Simulation summary

We ran HISS on S replacing O near the interface of amorphous HfO<sub>2</sub> on a single MoS<sub>2</sub> layer (within a-HfO<sub>2</sub>, 5.5 Å beyond interface 2, first shell of 3 Hf) (remark: one site in one model; one charge is only metastable; not converged with the cell's size; its depth differs with its charge; the same calculation in HSE06 missed its lab check) and found that its energy separation from the monolayer MoS<sub>2</sub> VBM up to the (+2/+1) transition level is 2.60 eV.
We ran HISS on the H interstitial near the amorphous SiO<sub>2</sub>/monolayer MoS<sub>2</sub> interface (0.4 Å inside 1L MoS<sub>2</sub> from interface #2, 1 O neighbours at charge +1, 1 S neighbours at charge -1) (remark: one site in one model; includes a wider rearrangement of the stack; the same calculation in HSE06 missed its lab check) and found that its energy separation from the monolayer MoS<sub>2</sub> VBM up to the (+1/-1) transition level is 1.95 eV.